First-principles data

Crystal	System	Method	Remark	Result
pristine CoSi2(111) terminated by a complete Si–Co–Si triple layer	Si atom (bonded to 2 Cl, and to Co and Si of the surface) of intact adsorbed SiCl2, coverage 0.91 per nm²	r²SCAN on r²SCAN+rVV10 geometries	-	net Bader charge of the silicon atom in the ground state 1.57 e; Si Bader charge (core-hole state, incl. hole charge) 0.69 e; Bader electrons gained by the adsorbate upon core-hole creation (overestimates the charge transfer) 1.41
bare NiSi(010), in the setting Pnma, whose b is the shortest axis	surface Si atom (bonded to 4 Ni and Si, and to F of the adsorbate; 0.1 Å above the adsorbate-free surface's top heavy atom; one of 2 alike) beside reacted octafluorocyclobutane (split into C4F6 (with no bond to the surface) and 2 × F (on Si)), coverage 0.89 per nm²	r²SCAN on r²SCAN+rVV10 geometries	the thin slab distorts; the surface is metastable, as it has a lower form; other products may be lower	net Bader charge of the silicon atom in the ground state 1.06 e; Si Bader charge (core-hole state, incl. hole charge) 0.41 e